Simulation summary

Calculations on an In atom (bonded to 5 O; 3.81 Å from the defect) at interstitial H (charge +1; as a hydroxyl; nearest metals Zn at 2.4 Å, Zn at 2.6 Å, In at 2.7 Å, Ga at 3.0 Å and In at 3.0 Å) in amorphous InGaZnO4 (cooled at 270 K/ps) with HSE06 on r2SCAN geometries (remark: such values missed their lab check, which had only other elements; a learned potential made the glass; includes a lasting rearrangement of the glass) yield a quadrupole coupling C_Q of ¹¹⁵In of 346 MHz.